First-principles data

zircon-type ScVO4 [I41/amd], P substituting for V, 1 in 6 by HSE (remark: doubtful) → substitution energy -0.15 eV
cubic Co$_4$MnTi [F$\bar{4}$3m, #216], neutral $\mathrm{V_{Ti}}$, simulation box of 24 atoms by r²SCAN (remark: doubtful) → density of states within about 0.4 eV of the Fermi level 0.820 states/eV per atom, spin polarisation near the Fermi level -57.79 %, net spin moment of the cell 38.79 μB, largest spin moment on one atom 3.814 μB
monoclinic InCuSrS$_3$(010) surface [P2$_1$/m, #11], 7.8 Å thin film by GGA-PBEsol → electron affinity 3.41 eV
MgScInS4 [Imma] by HSE → calculated widest gap near the Fermi level 1.701 eV, calculated gap between filled and empty levels 1.701 eV
monoclinic SnPt$_2$Sr$_2$(010) surface [C2/c, #15], 8.9 Å thin film by HSE → work function 3.16 eV
rhombohedral RhZnF$_6$ [R$\bar{3}$, #148], $\mathrm{Mo_{Rh}}$, 1 out of 4 by r²SCAN → net spin moment of the cell 1 μB, largest spin moment on one atom 0.643 μB
orthorhombic Au$_2$NaKSe$_2$ [Amm2, #38], neutral $\mathrm{Na_{i}}$, simulation box of 24 atoms by HSE → calculated widest gap near the Fermi level 1.424 eV, calculated gap between filled and empty levels 0.000 eV
monoclinic ZnAgNiLa$_2$(010) surface [P2$_1$/m, #11], 4.5 Å thin film by GGA-PBEsol → density of states within about 0.2 eV of the Fermi level 0.893 states/eV per atom
triclinic Zn$_3$Hg$_5$Te$_8$ [P1, #1], neutral $\mathrm{V_{Te}}$ (site 4 of 8), 32-atom cell, μ$_i$ = μ$_i$(pure element) by LDA (remark: doubtful: it includes the strain energy of another functional's geometry) → formation energy 2.02 eV
Ba2Se3 [Cmc21], neutral Se interstitial, 30-atom cell by HSE12 → calculated widest gap near the Fermi level 2.359 eV, calculated gap between filled and empty levels 2.359 eV
tetragonal Zn$_2$Cu$_4$Y [I4/mmm, #139], neutral $\mathrm{V_{Cu}}$, 28-atom cell, μ$_i$ = μ$_i$(pure element) by GGA-PBEsol → formation energy 0.87 eV
Zn5HgS6 [P1] by LDA → formation energy -0.66 eV/atom
tetragonal In$_3$Cs [I$\bar{4}$m2, #119] by LDA → calculated band gap 0.00 eV
tetragonal AlPd$_2$Zr$_2$Sb(110) surface [I$\bar{4}$2d, #122], 6.6 Å thin film by WC (remark: doubtful: it includes the strain energy of another functional's geometry) → surface energy 1.88 J/m2
rock-salt lead polonide(001) surface, 9.9 Å thin film by HSE → surface energy 0.21 J/m2
monoclinic Mo$_3$NbAs$_6$ [Cm, #8] by GGA-PBEsol → volume 17.2 Å³/atom